DFT (r2SCAN) predicts that monoclinic Al₄W (space group Cm) has a cohesive energy (Ec) of 4.62 eV atom⁻¹.

DFT (r2SCAN) gives Al₂Co₃O₁₂Si₃ garnet a cohesive energy (Ec) of 5.97 eV atom⁻¹.

r2SCAN+rVV10 predicts that tetragonal Cu₂O₂Sr (space group I4₁/amd) has a cohesive energy (Ec) of 4.73 eV atom⁻¹.

DFT (r2SCAN) predicts that trigonal EuP₂Zn₂ (space group P3̄m1) has a cohesive energy (Ec) of 3.24 eV atom⁻¹.

When MgO (Fm-3m) is measured, the cohesive energy is 242 kcal/mol (heat of vaporization). RPA gives rocksalt magnesium monoxide (using the r²SCAN-relaxed structure) a cohesive energy (Ec) of 4.98 eV atom⁻¹.

DFT (r2SCAN) gives GdIn3 (space group Pm-3m) a cohesive energy (Ec) of 3.33 eV atom⁻¹.

r2SCAN+rVV10 gives L21 Ru₂SiTi a cohesive energy (Ec) of 6.76 eV atom⁻¹.

In experiments on SrCl2 (Fm-3m), the cohesive energy is 295.2 kcal/mol. DFT (r2SCAN) predicts that cubic strontium dichloride has a cohesive energy (Ec) of 4.30 eV atom⁻¹.

r2SCAN+rVV10 predicts that cubic ytterbium monoarsenide (space group Fm3̄m) has a cohesive energy (Ec) of 4.08 eV atom⁻¹.

DFT (r2SCAN) gives beta-NaFeO2-type zinc germanium dinitride a cohesive energy (Ec) of 4.04 eV atom⁻¹.

r2SCAN+rVV10 gives Ba4Au3Ge20 (space group Pm-3n) a cohesive energy (Ec) of 4.14 eV atom⁻¹.

r2SCAN+rVV10 gives wurtz-kesterite Li₂Se₄SnZn a cohesive energy (Ec) of 3.33 eV atom⁻¹.

r2SCAN+rVV10 gives cubic GaMnNi₂ (space group Fm3̄m) a cohesive energy (Ec) of 4.47 eV atom⁻¹.

r2SCAN+rVV10 gives RbH2PO4 (space group I-42d) a cohesive energy (Ec) of 4.54 eV atom⁻¹.

Measurements on Mg (P63/mmc) find a cohesive energy of 145 kJ/mol, or 1.5 eV per atom (0 K). DFT (r2SCAN) predicts that hcp Mg (space group P63/mmc) has a cohesive energy (Ec) of 1.71 eV atom⁻¹.

In experiments on HgF2 (Fm-3m), the cohesive energy is 2.25 eV per atom (heats of formation). DFT (r2SCAN) gives HgF2 (space group Fm-3m) a cohesive energy (Ec) of 2.35 eV atom⁻¹.